Simulation summary

formula; space group; case; functional; remark; result
tetragonal Al1 Ir1 O4; I4_1md, #109; -; HSE06; -; calculated band gap 0.00 eV
orthorhombic Mn1 Ru1 Ta4; Pmmn, #59; -; r2SCAN; -; DOS near EF (about ±0.4 eV) 0.507 states/eV per atom
tetragonal Ca1 Ni1 O2; P4/mmm, #123; -; r²SCAN-L; doubtful: the average over energy may be far from the value at the Fermi level itself, and can even change the other way; DOS near EF (about ±0.2 eV) 0.507 states/eV per atom
tetragonal Al2 Nb5 Ta1 W4; I4mm, #107; -; PBEsol; -; DOS near EF (about ±0.4 eV) 0.609 states/eV per atom
rhombohedral platinum diselenide (PtSe2); R-3m, #166; -; rev-vdW-DF2; -; DOS near EF (about ±0.2 eV) 0.190 states/eV per atom
hexagonal C2 Sb1 Sn1 Zr4; P-6m2, #187; at 3 GPa; PET-OMat-S (machine-learned potential); -; atomic volume 17.7 A^3/atom
trigonal B1 In1 N2; P3m1, #156; -; LAK; -; DOS near EF (about ±0.4 eV) 0.464 states/eV per atom
trigonal C1 V2; P-3m1, #164; -; HSE06; -; "DOS near EF (about ±0.2 eV) 0.324 states/eV per atom; avg. Fermi velocity vF 2.788 10⁵ m/s; G_Hill 80.05 GPa; VRH-averaged elastic modulus E 218.1 GPa; elastic tensor component C11 462.6 GPa; elastic tensor component C12 215.5 GPa"